DFT results

[PBEsol] RbTlGe2Cl6 in R3: stiffness matrix element C13 = 6.89 GPa, stiffness matrix element C33 = 12.34 GPa, stiffness matrix element C44 = 7.86 GPa, VRH Poisson's ratio = 0.299, aggregate compressional wave velocity VP = 1.981 km/s, polycrystalline shear wave velocity = 1.061 km/s
[r2SCAN] tetragonal BaCo2Sb2 in I4/mmm: stiffness matrix element C13 = 40.62 GPa, stiffness matrix element C33 = 49.83 GPa, stiffness matrix element C44 = 36.41 GPa, maximum local spin moment = 1.115 Bohr magnetons, VRH Poisson's ratio = 0.251, aggregate compressional wave velocity VP = 3.679 km/s